Formula	Functional	Remark	Result
Cmc21 Si2N2O(110) on Pmc21 AlGaN2(010) [wurtzite (10-10)]	r2SCAN+rVV10 with HSE06 band edges	-	valence-band edge of Si₂N₂O above that of AlGaN₂ -0.22 eV; conduction-band edge of Si₂N₂O above that of AlGaN₂ 2.04 eV
Pd(001) on W2C(111) (ζ-Fe2N structure)	r2SCAN+rVV10	-	interfacial work of separation 4.12 J m-2; effective work of adhesion min(W_sep, 2γ_metal) 4.12 J m-2; equilibrium wetting angle θ_eq 15 degrees; interface spacing 1.47 Å
CuAlSe₂(110)/SnO(001) stack	r2SCAN+rVV10	-	interfacial work of separation 0.41 J m-2; closest atomic contact across the interface 2.57 Å; interface dipole potential step ΔV 1.02 eV
LaOS(111) on CdAs₂(100)	r2SCAN+rVV10 with HSE06 band edges	-	valence-band edge of LaOS above that of CdAs₂ -0.04 eV; conduction-band edge of LaOS above that of CdAs₂ 1.56 eV
NbB(111)/Ta₃N₅(001) stack	r2SCAN+rVV10	this method failed a lab check: work of separation	interfacial work of separation 3.27 J m-2
Mo(110)/SrTiO₃(110) stack	r2SCAN+rVV10	this method failed a lab check: work of separation	interfacial work of separation 1.97 J m-2
MoSe₂(0001) on GeSe(100)	r2SCAN+rVV10 with HSE06 band edges	-	valence-band edge of MoSe₂ above that of GeSe -0.48 eV; conduction-band edge of MoSe₂ above that of GeSe -0.42 eV
IrO₂(100)/SrN₂O₆(110) stack	r2SCAN+rVV10	-	closest atomic contact across the interface 2.00 Å; interface dipole potential step ΔV 1.11 eV
TiO₂(112) (I4₁/amd)/Bi₄Ge₃O₁₂(100) stack	r2SCAN+rVV10	-	interfacial work of separation 1.00 J m-2; closest atomic contact across the interface 1.78 Å; interface dipole potential step ΔV 0.60 eV
tetragonal ZrO₂(101)/Bi₂GeTe₄(0001) stack	r2SCAN+rVV10	-	interfacial work of separation 0.38 J m-2; closest atomic contact across the interface 2.97 Å; interface dipole potential step ΔV 0.13 eV
β-AlIn₀.₅Ga₀.₅O₃/β-Ga₂O₃ heterojunction, pseudomorphic on β-Ga₂O₃(001)	a dielectric-dependent hybrid+SOC	this method failed a lab check: barrier for holes	valence-band edge of β-AlIn₀.₅Ga₀.₅O₃ above that of β-Ga₂O₃ 0.065 eV
I4/mmm WSi2(110) on Cc Ga2Se3(010)	r2SCAN+rVV10	this method failed a lab check: work of separation	interfacial work of separation 1.19 J m-2